Calculated properties

HSE06+D3(BJ) gives Sb substituting for Zr in ZrS2 (space group P63mc) (1 in 8) (remark: doubtful: it includes the strain energy of another functional's geometry) a substitution energy of 5.0 eV.